Simulation summary

Task: estimate the DFT-LDA result for the point defect O$_\text{i}$[0] in cubic O$_{12}$Sr$_3$Ta$_4$ (Im$\bar{3}$) (38 atoms/cell).
Answer: density of states within about 0.4 eV of the Fermi energy 0.118 states/eV per atom

Task: estimate the LAK result for Bi substituting for Pt (site 3 of 3) in Pt3Al (P4/mbm) (1 in 24).
Answer: density of states within about 0.4 eV of the Fermi energy 0.406 states/eV per atom

Q: What does BEEF-vdW give for the point defect Sc$_\text{Ni}$ in trigonal In$_3$Ni$_2$ (P$\bar{3}$m1) (dopant: Sc, 16.7%)?
A: The density of states within about 0.4 eV of the Fermi energy is 0.458 states/eV per atom.

Q: What does optPBE-vdW give for Hg substituting for Zn (12-fold site) in BaZn6Si2 (P4/mmm) (1 in 24) (remark: doubtful)?
A: The density of states within about 0.4 eV of the Fermi energy is 0.285 states/eV per atom.

Task: estimate the r²SCAN+D3(BJ)+SOC result for the point defect Ag$_\text{Ti}$ in MoSi2-type PdTi$_2$ (1 out of 18).
Answer: density of states within about 0.4 eV of the Fermi energy 0.825 states/eV per atom

Q: What does vdW-DF3-opt2 give for hexagonal Al$_3$CoNi$_2$Zr$_3$ (P$\bar{6}$2m)?
A: The density of states within about 0.4 eV of the Fermi energy is 0.719 states/eV per atom.

Task: estimate the HSE06 hybrid DFT result for In substituting for Zn (next to 1 Pd and 9 Zn) in LaPdZn11 (P-1) (1 in 22).
Answer: density of states within about 0.4 eV of the Fermi energy 0.273 states/eV per atom

Task: estimate the r²SCAN+SOC result for the point defect W$_\text{Ge}$ in tetragonal GeHf$_2$ (I4/mcm) (1 out of 8).
Answer: density of states within about 0.4 eV of the Fermi energy 0.627 states/eV per atom

Task: estimate the r²SCAN+SOC result for the point defect In$_\text{Ca}$[0] in tetragonal Ca$_2$Ga$_4$InPt$_3$ (P$\bar{4}$m2) (30 atoms/cell).
Answer: density of states within about 0.4 eV of the Fermi energy 0.418 states/eV per atom

Task: estimate the DFT (PBEsol) result for Pd substituting for Sn in NiAs-type SnCu (P63/mmc) (12.5% Pd).
Answer: density of states within about 0.4 eV of the Fermi energy 0.366 states/eV per atom

Q: What does vdW-DF-cx give for orthorhombic MoReS$_2$Te$_2$ (Imm2)?
A: The density of states within about 0.4 eV of the Fermi energy is 0.424 states/eV per atom.

Task: estimate the HSE06+D3(BJ) result for the point defect F$_\text{O}$ in orthorhombic Cl$_2$OOs (Immm) (1 out of 9) (remark: doubtful).
Answer: density of states within about 0.4 eV of the Fermi energy 0.202 states/eV per atom